Computed values

* trigonal magnesium iridium phosphide MgIrP (#157): PBEsol average DOS within approximately ±0.4 eV of the Fermi level 0.265 states/eV per atom
* trigonal magnesium yttrium platinum silicide Mg3Y3PtSi2 (#157), Zn_{Si}, substitution level 1/12: PBEsol average DOS within approximately ±0.4 eV of the Fermi level 0.441 states/eV per atom
* rhombohedral Y3Zn2Al7 intermetallic (#166), neutral V_{Y} (20-fold site), 48-atom supercell: LDA average DOS within approximately ±0.4 eV of the Fermi level 0.344 states/eV per atom
* tetragonal lanthanum zinc telluride La5Zn2Te (#140), neutral Zn_{Te}, 32-atom supercell: r²SCAN average DOS within approximately ±0.4 eV of the Fermi level 1.030 states/eV per atom
* TaS2 (R-3m): mBEEF average DOS within approximately ±0.4 eV of the Fermi level 0.448 states/eV per atom
* hexagonal Pd2Sn intermetallic (#189), neutral V_{Pd} (13-fold site), 27-atom supercell: r²SCAN average DOS within approximately ±0.4 eV of the Fermi level 0.294 states/eV per atom
* Ti3AlC (R-3m), W substituting for Al, 1 in 7: HSE06 average DOS within approximately ±0.4 eV of the Fermi level 0.406 states/eV per atom
* triclinic Ti13Mo13Si2C24 (#1), widely separated impurity pair: HISS (remark: doubtful: the cells may differ in a second way, such as a distortion that only some of them made, so their differences needn't come from the stated change) average DOS within approximately ±0.4 eV of the Fermi level 0.062 states/eV per atom
* rhombohedral GeSc2Te4 (#160), P_{Te} (site 1 of 4), x_P = 6.25%: LDA average DOS within approximately ±0.4 eV of the Fermi level 0.250 states/eV per atom
* ZrMo2Se4Te2, 2D sheet: r²SCAN average DOS within approximately ±0.4 eV of the Fermi level 0.402 states/eV per atom
* hexagonal CaPt2In intermetallic (#194), Zr_{Ca}, substitution level 1/8: r2SCAN+D3(BJ)-ATM average DOS within approximately ±0.4 eV of the Fermi level 0.406 states/eV per atom
* hexagonal lanthanum palladium arsenide La2PdAs2 (#194), neutral La_{i}, 30-atom supercell: N12 average DOS within approximately ±0.4 eV of the Fermi level 0.382 states/eV per atom
* orthorhombic Ba4Au3Al intermetallic (#25), neutral V_{Ba} (site 3 of 4), 32-atom supercell: r2SCAN+SOC average DOS within approximately ±0.4 eV of the Fermi level 0.723 states/eV per atom
* hexagonal Mg2PdGa3 intermetallic (#194), Al_{Ga}, substitution level 1/18: HSE06 average DOS within approximately ±0.4 eV of the Fermi level 0.225 states/eV per atom
* triclinic Ba3Zn3Ga intermetallic (#2), Zr_{Ba} (7-fold site), substitution level 1/12: r²SCAN average DOS within approximately ±0.4 eV of the Fermi level 0.750 states/eV per atom
* monoclinic magnesium rhodium nickel antimonide Mg2RhNiSb2 (#15), Bi_{Sb}, substitution level 1/8: HSE06 average DOS within approximately ±0.4 eV of the Fermi level 0.372 states/eV per atom